First-principles data

| Compound | Method | Remark | Result |
|---|---|---|---|
| gas-phase reaction GeH3(OMe) → GeH2 + MeOH | CCSD(T)//PBE0-D3(BJ) | not checked against measurements | reaction enthalpy at 298 K 169.7 kJ/mol |
| gas-phase reaction SiF3(StBu) → SiF3(SH) + Me2C=CH2 | ωB97M-V//PBE0-D3(BJ) | not checked against measurements | reaction enthalpy at 298 K 78.2 kJ/mol; Gibbs energy of reaction at 298 K and 1 bar 23 kJ/mol; Gibbs energy of reaction at 500 K and 1 bar -16 kJ/mol; Gibbs energy of reaction at 700 K and 1 bar -55 kJ/mol |
| gas-phase reaction CH3C(CH2)NH2 → CH2C(CH2)NH2 + H | r²SCAN+rVV10//PBE0-D3(BJ) | not checked against measurements | reaction enthalpy at 298 K 351.8 kJ/mol |
| gas-phase reaction Sn(OiPr)2 → SnH(OiPr) + Me2CO | CCSD(T)//PBE0-D3(BJ) | not checked against measurements | reaction enthalpy at 298 K 142.7 kJ/mol |